First-principles data

Formula; Space group; Theory; Lightness in the CIE L*a*b* color space; CIELAB red-green coordinate a*; b* (CIELAB color); C*_ab
Y₂Ir₄GeSi₃; P4̄m2, no. 115; r2SCAN; 76; 1; 6; 6
CuAuSi; Fmmm, no. 69; r2SCAN; 82; -2; 3; 4
Hf₃Ga₃Al₂; Cmcm, no. 63; r2SCAN; 77; 0.00; 2; 2
Fe₃Co; P4/nmm, no. 129; r2SCAN; 78; 0.00; 2; 2
Zr₆GeAs₃P₂; C2/m, no. 12; r2SCAN; 73; 2; -1; 2
GdAg₂Zn₃; P6/mmm, no. 191; r2SCAN; 81; 1; 20; 20
LaMgZn₁₁; C2/m, no. 12; r2SCAN; 89; -2; 2; 2
La3ZnGa2; P4/mmm; r2SCAN; 83; -4; 0.00; 4
Y₁₁Zn₄Al₉; Cmmm, no. 65; r2SCAN; 79; 2; 0.00; 2
Sr₂Ni₃ZnGe₄; P4̄m2, no. 115; r2SCAN; 74; 5; 12; 13
filled skutterudite EuFe₄P₁₂; -; r2SCAN; 72; -1; -3; 3
MgHfIn₂; P4/mmm, no. 123; r2SCAN; 80; 1; 0.00; 1
CaMg2Zn; Cmcm; r2SCAN; 87; 2; 4; 4
Mg₅Rh₆Te; Cmmm, no. 65; r2SCAN; 79; 1; 2; 2
Nb₃BAs; Cmcm, no. 63; r2SCAN; 77; 0.00; 4; 4
YSc₆Te₈; Fm3̄m, no. 225; r2SCAN+rVV10; 58; -5; -5; 7
SrAu₂Ga₃; C2/m, no. 12; r2SCAN; 84; 0.00; 5; 5
GaAl₅; Cmmm, no. 65; r2SCAN; 96; -1; -1; 1
CaSnSe₂F; P4/nmm, no. 129; r2SCAN+rVV10; 47; 8; -19; 20
Zr4C2Sb; Cmcm; r2SCAN; 71; 4; -1; 5
Ca₄ZnIn₃; P4/mmm, no. 123; r2SCAN; 80; 4; -1; 4
Hf₁₀Si₇; P3̄1m, no. 162; r2SCAN; 74; 2; 1; 2
Au₂ZnAl; Cm, no. 8; r2SCAN; 87; 3; 3; 4
BaAu2Ga3; P6/mmm; r2SCAN; 85; 0.00; 5; 5
YHgPb₂; P4/mmm, no. 123; r2SCAN; 86; 0.00; 4; 4
MoNi₂B₄; Immm, no. 71; r2SCAN; 74; 1; -3; 3
Sr₂IrP; Amm2, no. 38; r2SCAN+rVV10; 71; 0.00; 0.00; 0.00
Ti6CoSe2; P-62m; r2SCAN; 79; 2; 7; 8
CaPd₅Ga₂; Immm, no. 71; r2SCAN; 81; 0.00; 0.00; 0.00
Y₂Pd₄AlSi₃; P4̄m2, no. 115; r2SCAN; 75; 1; 6; 6
Ca₃GaSi₃; Imm2, no. 44; r2SCAN; 66; -3; -8; 9
ScHfNiRh; F-43m; r2SCAN; 67; 5; 5; 8